Calculated properties

When an O atom (in C6H13O3V; bonded to C and V) of the adsorbed product of the step O-VO(OiPr)2* + H → O-VO(OiPr)(OCMe2)* + H2 (earlier: VO(OiPr)3 binds at O-H and loses OiPr as iPrOH) on α-cristobalite SiO2(101) with 4.9 single silanols per nm² (coverage 0.61 per nm²) is calculated with r²SCAN+rVV10 (remark: the product may have lower forms), the d_O-C is 1.23 angstrom, the d_O-V is 2.05 angstrom and the height z (z = 0 at the top heavy atom of the adsorbate-free surface) is 2.0 angstrom.